Calculated properties

formula, symmetry, case, theory, result
ordered In₀.₂₅Ga₀.₇₅N, P-43m, -, GFN1-xTB (tight binding), volume per atom 13.8 Å^3/atom
AsGePZn, R3m, "(11-20) face, film 8.0 angstroms in thickness", optB86b-vdW, conduction band minimum below the vacuum level 4.81 eV
Mo₂S₈TaW, Cm, -, r2SCAN+rVV10, average DOS within approximately ±0.4 eV of the Fermi level 0.244 states/eV per atom
N₂ScY, P4/mmm, -, r²SCAN, calculated E_g 0.44 eV